First-principles data

r2SCAN run on BBa₂CuO₅ [C2/m, No. 12] finished: density = 4.92 g/cm³, energy above competing phases = 34 meV/atom, cohesive energy = 5.53 eV/atom
r2SCAN run on Cr4AlB4 [Immm], no spin finished: shear modulus = 220 GPa, Young's modulus = 519 GPa
r2SCAN run on NiIr2Cu [P4mm] finished: density = 16.56 g/cm³, energy above competing phases = 74 meV/atom, cohesive energy = 5.64 eV/atom, states at Fermi level = 0.92 per eV per atom
r2SCAN+rVV10 run on NbO₃Sc [Pca2₁, No. 29] finished: density = 5.43 g/cm³, energy above competing phases = 6 meV/atom, cohesive energy = 7.20 eV/atom
r2SCAN run on LaN₂Ti [P4/nmm, No. 129] finished: lowest optical vibration at Γ = 104 cm⁻¹, highest vibration at Γ, without the longitudinal shift = 656 cm⁻¹
r2SCAN+rVV10 run on O₁₅Rh₂Te₆ [R-3, No. 148], (12-32) slab (remark: may be polar) finished: surface energy = 0.82 J/m2
r2SCAN run on Cs₃GeS₃Te [C2/m, No. 12], (001) slab finished: surface energy = 0.12 J/m2
r2SCAN+rVV10 run on ordered InAs₀.₇₅P₀.₂₅ [P-43m, No. 215] finished: magnetic moment = 0.00 μB/atom
r2SCAN+rVV10 run on GaGeBi2 [Pm] finished: formation energy = 0.05 eV/atom
r2SCAN run on Ni3Pd6Sb [P4/nmm] (remark: the magnetic order is undecided) finished: largest atomic moment = 1.05 μB, magnetisation = 0.00 T, size of the spin polarisation at Fermi level = 0.00 %, lead of parallel spins over the best other order = -3.2 meV per magnetic atom
r2SCAN+rVV10 run on FeIn2SiSe6 [P1] finished: density = 5.01 g/cm³, energy above competing phases = 51 meV/atom, cohesive energy = 3.65 eV/atom
r2SCAN run on GaSiO2 [Amm2] finished: magnetic moment = 0.00 μB/atom